DFT results

Calculations on Ti₆FeCo (space group C2/m) with r2SCAN yield a V/N of 15 Å³ per atom.

Calculations on HgZn2SSe2 (space group Imm2) with Stillinger-Weber (force field) yield a V/N of 24 Å³ per atom.